Calculated properties

## Pd8W in I4/mmm
EAM (force field) results
volume: 15.2 Å³ per atom

## CrCoLi2O4 in C2/m
PET-OMat-S (machine-learned potential) results
G_VRH: 69.23 GPa
E_VRH: 176.1 GPa
Poisson's ratio (Hill): 0.272
polycrystalline P-wave velocity: 6.994 km s⁻¹
transverse elastic wave velocity in the polycrystal: 3.913 km s⁻¹
Debye temperature (elastic): 631.3 K